Si4O5N2 in non-crystalline form, reaction Si-N + H2O → Si-OH + H-N of one molecule with one Si-N bond, at one 1.76 Å bond picked as typical, with the attacked Si bonded to 3 O and 1 N, and the leaving N to 3 Si at angles of 111° and 119° to the bond, in the product; r2SCAN+rVV10 (remark: a learned potential made the glass); QTAIM charge of the attacked Si center: 3.24 e; atoms-in-molecules (AIM) net charge of the leaving nitrogen: -1.94 e; partial charge (Bader) on the molecule's O: -1.52 e; AIM charge on the hydrogen atom being transferred: 0.45 e
Pt-Al compound Pt2Al (space group Pmma, #51), relaxed using the r2SCAN functional, b the shortest axis and a the longest; r2SCAN + Boltzmann transport with a constant mean free path (remark: not checked against measurements); [ρ(B) − ρ(0)]/ρ(0) (orbital, B ⊥ J, mean of three axes, Bλ = 100 T nm): 3.2 %; [ρ(B) − ρ(0)]/ρ(0) (orbital, B ⊥ J, mean of three axes, Bλ = 1000 T nm): 98 %; three-axis-averaged longitudinal orbital magnetoresistance at Bλ = 100 T·nm: 1.1 %; three-axis-averaged longitudinal orbital magnetoresistance at Bλ = 1000 T·nm: 16 %
Al7BN8 (space group Cm, #8), substitutional Sn impurity at the Al site, ordered alloy, Wyckoff 4b, NN: 4 N, d_avg = 1.90 Å, Δμi = 0 vs. pure elements; DFT-HSE06 (remark: not checked against measurements); formation energy ΔEf with the Fermi level at the center of the bandgap: 4.09 eV; favored charge state for the Fermi level at the gap center: 1 e; formation energy (charge +1, Fermi level at VBM): 1.56 eV; formation energy (charge 0, Fermi level at VBM): 5.38 eV; formation energy (charge -1, Fermi level at VBM): 9.25 eV
In-Ga-Zn oxide (amorphous, 2:1:2 metal atomic ratio), Ga atom (bonded to 4 O; 2.45 Å from the defect) at interstitial H (charge -1; as a hydroxyl; nearest metals Zn at 2.3 Å, Ga at 2.5 Å, Ga at 2.5 Å, Zn at 2.6 Å and Zn at 2.8 Å); LAK on r2SCAN geometries (remark: such values missed their lab check; a learned potential made the glass; metals trap two of the electrons, and in HSE06 such forms are almost never as stable as charge +1); ⁷¹Ga quadrupole coupling C_Q (eQV_zz/h): 12.9 MHz
fluorosilicate glass (SiOF) with 7 atomic percent fluorine (model composition Si36F8O68), one Kr atom, at the minimum-energy site of one simulation cell, centre 2.99 Å from the closest atom of the guest-free glass, closest contact Kr···F = 3.12 Å; r2SCAN+rVV10 (remark: not checked against measurements; the glass is a bond-switching model); gas insertion energy E_ins (w.r.t. the free gas, negative for binding): -0.28 eV; zero-point vibrational energy (ZPVE) correction to the solution energy: 0.01 eV
the gas-phase dissociative electron attachment e⁻ + SiH2(PMe3) → SiH(PMe3) + H⁻; PBE0-D3(BJ)//ωB97X-D3(BJ) (remark: not checked against measurements); thermochemical threshold at 0 K: 2.51 eV
bare Rh(111) surface, Al atom (in AlCl2; bonded to 2 Cl, and to 3 Rh of the surface) of the adsorbed product of the step AlCl3 → AlCl2* + Cl*, coverage 1.01 × 10¹⁴ cm⁻²; RPBE ΔSCF on r2SCAN+rVV10 geometries (remark: its lab check passed, but had no case like this; its calibration, in a metal, may not carry over; the product may have lower forms); Al 2p3/2 core-level binding energy relative to EF (calibrated against one experimental peak): 73.02 eV
gaseous AsHCl2⁻, doublet, anion of: dichloroarsine; ωB97X-D3(BJ); As–H distance: 1.513 angstrom; distance between the central As atom and a coordinating Cl atom: 2.463 angstrom; Cl–As–Cl angle: 170 degrees; Cl–As–H interatomic angle: 85 degrees